Simulation summary

compound, space group, functional, remark, result
Ca2SnO4(101) (Pbam) on CdO(100) (Fm-3m), -, r²SCAN+rVV10, -, work of interfacial separation 1.11 J/m2; minimum interfacial distance 2.21 Å; interfacial dipole shift -0.374 eV
Cd(10-10) (P63/mmc) on top of CaTa4O11(10-12) (P6322), -, r²SCAN+rVV10 with HSE06 band edges, this method failed a lab check: a barrier's change between two metals on one substrate, electron barrier height 1.10 eV; hole barrier height 3.85 eV
1L-SnS/1L-WTeS, -, r²SCAN+rVV10, -, binding energy E_b 19.5 meV/Å^2; interlayer separation 3.27 Å; dipole-induced potential step at the interface -0.150 eV
ZrCuGeSi (111) surface, P4/nmm, r2SCAN, -, surface energy γ 1.58 J/m2